First-principles data

amorphous SiO$_{2}$ with a methylated surface, used as a model of SiOCH, having 2.8 Si-CH$_{3}$ and 1.4 OH per square nanometer, reaction O-H* + SiH2I2 → O-SiH2I* + HI, 1.45 nm² cell / r²SCAN+rVV10 (remark: this method missed its lab check on barriers; one patch of a glass that a learned potential made; the slab may have a lower form) / activation barrier from the adsorbed state: 0.83 eV / transition-state energy referenced to the reactants at infinite separation: 0.27 eV
amorphous InGaZnO$_{4}$ cooled from the melt at 270 K/ps, O atom (bonded to 2 In and 1 Ga; 3.05 Å from the defect) at an O vacancy holding one H (charge +1; as H on metal; the missing O was bonded to 1 In, 1 Ga and 1 Zn; nearest metals Ga at 1.8 Å, Zn at 1.9 Å, In at 2.2 Å, Zn at 3.2 Å and Ga at 3.2 Å) / DFT-r2SCAN (remark: not checked against measurements; a learned potential made the glass; without the cell's charged background, about 0.2 eV higher per unit of positive charge; with the core hole its sign may differ) / initial-state oxygen 1s core-electron binding energy minus its mean value in the film without defects: -0.04 eV / ΔE$_{B}$(O 1s, initial state) with respect to the same site in the defect-free cell: 0.16 eV